Simulation summary

monoclinic HfO2, oxygen self-interstitial next to an oxygen self-interstitial, ground-state structure at each charge state q by DD-r2SCAN (remark: not checked against measurements) → P_min (q = +2, E_F at VBM), lowest principal value of the elastic dipole tensor P_ij (P > 0 for expansion) 4.2 eV, intermediate principal value of the elastic dipole tensor (positive = expansive) for charge state +2, Fermi level at the VBM 13.2 eV, P_1 in the +2 charge state for E_F = E_v (elastic dipole principal values ordered P_1 ≥ P_2 ≥ P_3, positive for dilatation of the crystal) 16.7 eV
bare W(110), Cl atom (in ClSi; bonded to Si) of reacted Si2Cl6 (split into ClSi (on W), Cl2Si (on W) and 3 × Cl (on W)), coverage 0.88 per nm² by r2SCAN+rVV10 (remark: other products may be lower) → bond distance R(Cl–Si) 2.05 Å, height z (z = 0 at the top heavy atom of the adsorbate-free surface) 3.9 Å
a free-standing (0001) film of 3 cation layers cut from wurtzite (P63mc) AlN, bare, faces named by its polarization as cut by LDA on r2SCAN+rVV10 geometries (remark: not checked against measurements; the film left that phase as it relaxed, and what it became depends on the search) → slab energy in excess of the bulk crystal divided by the total area of both surfaces 1.862 J/m^2, energy difference ΔE relative to the bulk P63mc wurtzite polymorph 645.5 meV per cation, vacuum level offset ΔE_vac (positive polar face minus negative polar face) 0.00 eV
gas-phase dissociative electron attachment e⁻ + ZrPhCl3 → ZrCl3 + Ph⁻ by r2SCAN-D4//ωB97X-D3(BJ) (remark: not checked against measurements) → thermochemical threshold at 0 K 2.40 eV
V_O with added F near the a-Al2O3/a-InGaZnO4 interface, distance from interface 2 into the amorphous Al2O3: 5.1 Å by HSE06 (remark: one site in one model; shallow levels aren't counted) → thermodynamically stable charge state for all Fermi levels in the gap of amorphous InGaZnO4 1 e
B migration toward the interior of NiAl at its Al/Ni-terminated (110) facet, B areal density 1.4 nm⁻², from the energetically preferred site in the top 2.15 Å to that 2.15–4.3 Å below the surface by BEEF-vdW on rescaled rev-vdW-DF2 geometries (remark: not checked against measurements) → overall activation barrier E_a (not ZPE-corrected) 0.94 eV
a shorted capacitor of wurtzite AlN (0001) between NbN(110) electrodes, 8 cation planes thick, rock-salt NbN strained to fit the film, abrupt single-domain model, planes counted from the interface that the polarization points away from by r2SCAN+rVV10 (remark: not checked against measurements) → local cation–anion polar displacement normal to the interface at cation plane 1 0.58 Å, local cation–anion polar displacement normal to the interface at cation plane 2 0.57 Å, local cation–anion polar displacement normal to the interface at cation plane 3 0.57 Å, local cation–anion polar displacement normal to the interface at cation plane 4 0.57 Å, local cation–anion polar displacement normal to the interface at cation plane 5 0.58 Å, local cation–anion polar displacement normal to the interface at cation plane 6 0.58 Å
adsorbed Ta atom on Si-terminated Ta2Si(211) (CuAl2 type), unreconstructed surface by PBEsol + transition-state theory with r2SCAN vibrations (remark: the same calculation in r2SCAN missed its lab check on pure metals' adatoms; its lowest form is Ta on Si's site plus Si adatom; another, rearranged cut of this plane is lower; this ideal face wouldn't be stable in equilibrium) → log10 D of the defect itself, not weighted by its concentration, in cm²/s at 300 °C along [-111] -13.6, log10(δD_s / cm³ s⁻¹) at 100 °C along [-111], stoichiometric crystal -42.8, log10(δD_s / cm³ s⁻¹) at 300 °C along [-111], stoichiometric crystal -31.5, log10(δD_s / cm³ s⁻¹) at 400 °C along [-111], stoichiometric crystal -28.4
amorphous silicon nitride with excess silicon and 13 at.% incorporated H (SiN:H, simulated as Si52N56H16), reaction Si-N + H2 → Si-H + H-N of one molecule with one Si-N bond, for cleavage of one 1.79 Å bond selected for a low saddle-point energy, between the attacked Si (bonded to 2 N, 2 Si) and the leaving N (bonded to 3 Si, at 112° and 115° to the bond) by r2SCAN+rVV10 (remark: the glass is a bond-switching model) → calculated E_LUMO − E_HOMO at Γ for the starting cell without the molecule 2.51 eV, calculated supercell band gap at Γ with the unreacted molecule nearby 2.59 eV
CH3NCH/Ni(111) by RPBE//rev-vdW-DF2 (remark: the same calculation in rev-vdW-DF2 missed its lab check) → formation energy referenced to gas-phase CH4, NH3 and H2 3.07 eV
otherwise H-passivated Si(110) surface, reaction B2H6(g) → BH3* + BH3(g) (dissociative adsorption) at two bonded surface atoms (bare Ge and bare Ge), periodic surface cell, 1.25 nm² by r2SCAN+rVV10 → zero-point correction to E_ads before reaction 0.03 eV, zero-point vibrational energy (ZPVE) correction to the reaction energy between separated reactants and separated products -0.20 eV
amorphous In-Ga mixed oxide with a molar In-to-Ga ratio of 2:1, Ga atom (bonded to 4 O at 1.83 to 1.92 Å), quenched structure 1, no defects by r2SCAN with semicore states (remark: such values missed their lab check; a learned potential made the glass) → ⁷¹Ga quadrupolar coupling constant C_Q 16.9 MHz
AlHI2* ⟶ AlHI* + I* at the Al-terminated (110) facet of γ-phase TiAl by RPBE//rev-vdW-DF2 (remark: this method puts whole depositions too far uphill) → reaction energy at infinite separation of the adsorbed species 0.17 eV
step Al(Me-amd)I2_ads → Al(Me-amd)I_ads + I_ads over Al/Co-terminated CoAl(110), Me-amd: N,N'-dimethylacetamidinate by r2SCAN+rVV10//rev-vdW-DF2 (remark: this method puts whole depositions too far uphill; an adsorbate has partly split; a bond is so stretched that an adsorbate may be little more than its pieces; the slab's lower magnetic state isn't used) → reaction energy at infinite separation of the adsorbed species -0.41 eV
ZrF4⁻ formation from gaseous ZrF4(OH2) by electron-induced dipolar dissociation with loss of H2O⁺ by B2GP-PLYP-D3(BJ)//ωB97X-D3(BJ) (remark: not checked against measurements) → thermochemical threshold at 0 K 12.64 eV
Rb–Ir pair (neutral atoms, isolated), classical trajectories on the repulsive branch of the lowest potential curve found, at the stated c.m. energy by scalar-relativistic PBE0 (remark: not checked against measurements) → MTCS at 100 eV 4.92 Å², MTCS at 300 eV 3.26 Å², MTCS at 1000 eV 1.88 Å², MTCS at 3000 eV 1.04 Å²
cubic AuAl2 (Fm-3m, no. 225), interstitial hydrogen diffusion, at the highest-energy saddle point for 3D diffusion, H coordinated by 2 Al and 2 Au by r2SCAN → closest H-Al contact 1.74 Å, closest H-Au contact 2.12 Å, H offset from the nearest ideal Al position 1.50 Å, H jump distance 0.84 Å
N-doped Cu Σ5 (210)[001] symmetric tilt grain boundary (fcc), 1 solute atom per 0.86 nm² by RPBE (remark: only its sign in r2SCAN was checked against measurements) → free-surface minus interface segregation energy per solute atom (Rice-Wang, negative = embrittling), with the solute at its as-cleaved surface site -0.44 eV
α-In2Se3 bilayer with inward-facing fourfold-coordinated sides along the AcBbA BcCaB → AcBbA CaAbC sliding path, anion sites in capitals, lowest plane first, at a biaxial strain of -1% by rev-vdW-DF2 (remark: not checked against measurements) → 2D stiffness coefficient C11 of a single layer 70.3 N/m, 2D stiffness coefficient C12 of a single layer 28.9 N/m
InGaZnO4 with an amorphous structure, H atom (neighbours In at 1.90 Å (which has 5 O), Zn at 1.96 Å (3 O), In at 1.98 Å (4 O); nearest O at 2.60 and 2.65 Å) at an O vacancy holding two H (charge 0; as two H on metals; the missing O was bonded to 3 In and 1 Zn; nearest metals In at 1.8 Å, Zn at 2.0 Å, In at 2.2 Å, In at 2.6 Å and Ga at 3.5 Å) by r2SCAN (remark: such values missed their lab check, which had only other elements; a learned potential made the glass; includes a lasting rearrangement of the glass) → NQCC C_Q for ²H 0.053 MHz, η (EFG) 0.47
amorphous SiO2 surface bearing 4.1 OH groups per nm², reaction O-H* + AlMe3 → O-AlMe2* + CH4 (AlMe3 = trimethylaluminium) at a full inhibitor layer of bis(dimethylamino)dimethylsilane (bound by SiMe2(NMe2)2 + H* → SiC4H12N* + C2H7N; 2.1 per nm²), surface cell area 1.45 nm², p = 10 Pa by transition-state theory on r2SCAN+rVV10 (remark: not checked against measurements; one patch of a glass that a learned potential made; the slab has a lower form; with estimated vibrations) → activation energy of the reaction from the adsorbed state, from the local Arrhenius slope at 250 °C 1.28 eV, lg(A/s⁻¹) for the forward reaction of the adsorbed reactant, T = 250 °C 13.1, base-10 logarithm of the unimolecular rate constant from the adsorbed state in s⁻¹ at 250 °C 0.8, log10(k_rev/s⁻¹) at 250 °C -4.9, log10 of the probability of reaction per gas-surface collision at 250 °C -6.0
barium-doped Hf0.5Zr0.5O2 in the polar Pca2_1 phase, Ba on 6.25% of cation sites with compensating V_O on 3.12% of O sites, (111) film, ε_xx = ε_yy = -2%, single SQS cell (Hf15Zr15Ba2O62) by r2SCAN (remark: not checked against measurements) → a-axis lattice parameter 5.273 Å, cell length b 5.019 Å, cell length c 5.108 Å
clean Si-Co-Si trilayer-terminated CoSi2(111), B atom (in B2H5; bonded to 3 H and B, and to Si and Co of the surface) of reacted B2H6 (split into B2H5 (on Co and Si) and H (on Co)), 0.91 nm⁻² coverage by RPBE ΔSCF on r2SCAN+rVV10 geometries (remark: its lab check passed, but had no case like this; other products may be lower) → BE(B 1s) relative to the Fermi edge with single-line experimental calibration 190.00 eV
rhombohedral LaAlO3 (R-3c), vacancy of La next to a vacancy of O, in its lowest form at each charge by DD-r2SCAN (remark: rough, as the host's stress is far from linear; not checked against measurements) → defect relaxation volume in charge state -1 at E_F = E_VBM -0.9 Å3, relaxation volume for q = -1, E_F at the CBM 0.4 Å3, dΔE_f/dε for (001) in-plane biaxial strain (positive in tension), q = -1, ε_F = 0 at the VBM 78 meV/%, strain sensitivity of the defect formation energy under [100] uniaxial tensile stress, signed minimum over orientations (q = -1, Fermi level at VBM) -35 meV/%, max. dE_f/dε over orientations (uniaxial stress ∥ [100], tensile ε > 0, q = -1, E_F = E_VBM) 45 meV/%